- InGaTe2 in P-3m1, sheet, 2 layers: rVV10 EA 4.50 eV
- YRh₃Cu₂ in P6/mmm, No. 191, Oᵢ⁰, 36-atom cell: r²SCAN+rVV10 density of states within about 0.4 eV of the Fermi energy 0.875 states/eV per atom
- Ba₂In₃GaO₈ in R3̄m, No. 166: DFT (LDA) (remark: doubtful: it includes the strain energy of another functional's geometry) BaIn₂O₄–BaGa₂O₄ mixing energy (Fd3̄m endmembers as reference) -1.297 meV atom⁻¹
- ScMn₄P₂ in P4₂/mnm, No. 136, (100) surface, 13.5 Å film: r²SCAN+rVV10 (remark: doubtful) work function Φ 4.89 eV
- CsScCdCl₆ in P312, No. 149: MS-PBEl electron band mass 1.81 m₀
- BaSrZrMnO₆ in F4̄3m, No. 216: PBEsol+DMFT (remark: not the ground state) largest persistent d-electron local moment in the paramagnet 2.948 Bohr magnetons, largest instantaneous d-shell magnetic moment 3.151 Bohr magnetons
- LuAlO₃ in Imma, No. 74, Pb_Al, 1 in 8: r²SCAN+rVV10 substitutional energy 10.03 eV
- ScAl₅N₆ in P3m1, No. 156, V_Al⁰ (site 4 of 5), 48-atom cell, from the pure elements: PET-OMat-S (machine-learned potential) energy of formation 8.65 eV
- Ca₃Ni₃Ga₈ in P1̄, No. 2, Zn_Ga (7-fold site), 1 in 16: hybrid DFT (HSE06) substitutional energy 0.39 eV
- MgSn₂O₃ in C2/m, No. 12: r²SCANh onset of the high-absorption region (α ≥ 10/μm) 3.099 eV, reflectivity R(λ = 589 nm) 16.87 %, refractive index at 589 nm 2.394, absorption index k at 589 nm 0.000, refractive index at 193 nm 1.625, absorption index k at 193 nm 1.307
- U4O8BrCl3, sheet: DFT (r2SCAN) (remark: doubtful) EA 5.95 eV
- PtPdSi in Cm, No. 8: DFT (r2SCAN) density of states within about 0.4 eV of the Fermi energy 0.189 states/eV per atom
- pseudo-scheelite CsO₄I, (001) surface, 21.6 Å film: DFT-PBEsol surface energy 0.09 J m⁻²
- CsPO2H2 in Pnma, (100) surface, 12.7 Å film: hybrid DFT (HSE06) calculated VBM–CBM gap 5.99 eV
- LaScSe2 in R-3m, (11-20) surface, 11.9 Å film: DFT (LDA) density of states within about 0.2 eV of the Fermi energy 0.546 states/eV per atom
- Pd₂In in C2/m, No. 12, (110) surface, 14.7 Å film: hybrid DFT (HSE06) calculated VBM–CBM gap 0.00 eV
- stannite Cu₂CdSnS₄, Se_Cd, 1 in 4: WC calculated HOMO-LUMO energy gap ΔEHL 0.131 eV
- NbWMo₂ in F4̄3m, No. 216, (110) surface, 6.7 Å film: hybrid DFT (HSE06) calculated VBM–CBM gap 0.00 eV
- TaIrCoAl in P4mm, neutral Al-on-Ta antisite, 32-atom cell: AM05 density of states within about 0.4 eV of the Fermi energy 0.641 states/eV per atom
- Y6As2SbBi3 in P-1, neutral Y vacancy (next to 3 As and 3 Bi), 36-atom cell: hybrid DFT (HSE06) density of states within about 0.4 eV of the Fermi energy 0.212 states/eV per atom
- Pt2NiGe4 in R-3m, (11-20) surface, 3.9 Å film: hybrid DFT (HSE06) (remark: doubtful: the cells may differ in a second way, such as a distortion that only some of them made, so their differences needn't come from the stated change) work function Φ 4.62 eV
- LaIrPtGa2 in Cmme: AM05 density of states within about 0.4 eV of the Fermi energy 0.516 states/eV per atom
- VMn₃Te₈, Ga_Mn in a sheet, 1 in 9: r²SCAN+rVV10 (remark: doubtful) total magnetic moment per cell 27.88 Bohr magnetons
- CsK₃Sc₄Te₈ in Imm2, No. 44: hybrid DFT (HSE06) calculated VBM–CBM gap 1.63 eV
- Ga₃AlP₂Sb₂ in Amm2, No. 38, V_Ga⁰ (site 1 of 2), 32-atom cell, from the pure elements: DFT-PBEsol energy of formation 2.16 eV
- LaYAl₂ in P4/mmm, No. 123: EV93 density of states within about 0.4 eV of the Fermi energy 0.500 states/eV per atom
- Cs₂NpBr₆ in Fm3̄m, No. 225, (111) surface, 12.7 Å film: DFT (r2SCAN) net magnetization 0.33 μB/atom
- 2H-YCuO₂, La_Y, 1 in 8: r²SCANh calculated width of the largest electronic gap close to EF 3.610 eV, calculated HOMO-LUMO energy gap ΔEHL 3.610 eV; vs experiment: undoped YCuO2 (phase not stated): optical gap = 3.5 eV
- Ca3La4 in I4/mmm: DFT-PBEsol E_form 0.03 eV/atom
- Sr₂Ca₂In₂N in I4₁/amd, No. 141, (110) surface, 3.6 Å film: r²SCAN+D3(BJ)-ATM density of states within about 0.2 eV of the Fermi energy 0.762 states/eV per atom
- WRhPt in I4mm, No. 107, (100) surface, 5.5 Å film: DFT (LDA) work function Φ 4.66 eV
- CdSnSb₂ in I4̄2d, No. 122, (110) surface, 18.4 Å film: DFT (LDA) EA 4.47 eV